First-principles data

rev-vdW-DF2 run on an adlayer of chd on Ru(0001), 1.59 nm² cell, chd: 1,3-cyclohexadiene (remark: not checked against measurements; lies above a mixture of thinner and denser layers in rev-vdW-DF2) finished: mean adsorption energy per adsorbate (negative if bound) (3.1 per nm²) = -1.62 eV
optB88-vdW//rev-vdW-DF2 run on AlF adsorbed on Ir(111), surface cell area 1.03 nm² (remark: not checked against measurements; lies above a mixture of thinner and denser layers in rev-vdW-DF2) finished: mean adsorption energy per adsorbate (negative if bound) (5.8 per nm²) = -3.52 eV, mean adsorption energy per adsorbate (negative if bound) (9.7 per nm²) = -3.42 eV
RPBE//rev-vdW-DF2 run on PF₃/CoAl(110), Al/Co-terminated surface, surface cell area 0.91 nm² (remark: not checked against measurements; a forced packing, past saturation) finished: mean adsorption energy per adsorbate (negative if bound) (6.6 per nm²) = -0.11 eV
optB88-vdW//rev-vdW-DF2 run on adlayer of vtms on Cu(111), 0.9 nm² cell, vtms: vinyltrimethylsilane, SiC5H12 (remark: not checked against measurements) finished: mean adsorption energy per adsorbate (negative if bound) (1.1 per nm²) = -0.67 eV, mean adsorption energy per adsorbate (negative if bound) (2.2 per nm²) = -0.72 eV
optB88-vdW//rev-vdW-DF2 run on NO* adlayer on Ni–Si-terminated NiSi(010) (cell axes b < a < c), surface cell area 1.16 nm² (remark: not checked against measurements; the surface itself rearranges) finished: mean adsorption energy per adsorbate (negative if bound) (8.7 per nm²) = -1.91 eV, mean adsorption energy per adsorbate (negative if bound) (10.4 per nm²) = -1.78 eV
optB88-vdW//rev-vdW-DF2 run on layer of adsorbed C₆H₆ on silicon-terminated TiSi₂ (111) with the C54 structure (Strukturbericht), surface cell area 1.82 nm² (remark: not checked against measurements; at best metastable in rev-vdW-DF2; lies above a mixture of thinner and denser layers in rev-vdW-DF2) finished: mean adsorption energy per adsorbate (negative if bound) (2.8 per nm²) = -0.35 eV
r2SCAN+rVV10//rev-vdW-DF2 run on an adlayer of PF3 on Al/Rh-terminated RhAl(110), 1.01 nm² cell (remark: not checked against measurements; a forced packing, past saturation) finished: mean adsorption energy per adsorbate (negative if bound) (6.9 per nm²) = -1.16 eV, mean adsorption energy per adsorbate (negative if bound) (7.9 per nm²) = -0.30 eV
rev-vdW-DF2 run on CO adsorbed on Mo(321), surface cell area 1.11 nm² finished: mean adsorption energy per adsorbate (negative if bound) (16.2 per nm²) = -1.56 eV